{"formula": "ZrGeSi4N8", "sg": "Pm", "case": "-3.6% biaxial strain in the (001) plane, other dimensions held", "xc": "DFT-PBE", "mean electron mass [electron masses]": 1.13}
{"formula": "HfGeSi₂O₈", "sg": "I4̄m2", "xc": "DFT (LDA)", "mean electron mass [electron masses]": 0.36}
{"formula": "cubic strontium hafnate", "sg": "Pm3̄m", "xc": "LAK", "mean electron mass [electron masses]": 0.50}
{"formula": "2H-WSSe", "sg": "P63mc", "case": "+2% biaxial strain in the (0001) plane, other dimensions held", "xc": "DFT (LDA)", "mean electron mass [electron masses]": 0.52}
{"formula": "Ga₄In₂P₅As", "sg": "Cm", "case": "-2.4% strain applied along the [100] axis", "xc": "revPBE", "mean electron mass [electron masses]": 0.12}
{"formula": "GaCu₂ScO₄", "sg": "P3̄m1", "xc": "DFT (LDA)", "mean electron mass [electron masses]": 0.49}
{"formula": "InAl4Sb5", "sg": "R3m", "case": "at 1 GPa", "xc": "DFT (r2SCAN)", "remark": "doubtful: two programs disagree under PBEsol", "mean electron mass [electron masses]": 0.30}
{"formula": "InGaAl2O6", "sg": "Cm", "case": "+2.25% shear strain between [001] and [010]", "xc": "DFT-PBEsol", "mean electron mass [electron masses]": 0.29}
{"formula": "MnCs₂Se₂", "sg": "Ibam", "xc": "DFT (r2SCAN)", "remark": "doubtful", "mean electron mass [electron masses]": 0.81}
{"formula": "Sc₅BN₆", "sg": "P3m1", "xc": "DFT (r2SCAN)", "mean electron mass [electron masses]": 0.35}
{"formula": "WMo3S8", "sg": "Imm2", "case": "+2% biaxial strain in the (010) plane", "xc": "GFN1-xTB (tight binding)", "mean electron mass [electron masses]": 0.75}
{"formula": "Al₃P₂As", "sg": "Imm2", "xc": "r2SCAN+D3(BJ)", "remark": "doubtful", "mean electron mass [electron masses]": 0.32}
{"formula": "ordered In₀.₅Al₀.₂₅Ga₀.₂₅N", "sg": "P3m1", "case": "+1.6% strain applied along the [112̄0] axis", "xc": "DFT-PBEsol", "mean electron mass [electron masses]": 0.09}
{"formula": "Zn₂Pb₃SeTe₄", "sg": "C2/m", "xc": "mBJ", "mean electron mass [electron masses]": 0.28}
{"formula": "high tridymite (silica)", "xc": "DFT-PBEsol", "mean electron mass [electron masses]": 0.58, "expt.": "SiO2 (amorphous): electron mass = 0.5 m_e (film, tunnelling effective mass, thermally grown thin oxide, Fowler-Nordheim tunnelling)"}
{"formula": "TaBiBa₂O₆", "sg": "R3̄", "xc": "optB88-vdW", "mean electron mass [electron masses]": 0.47}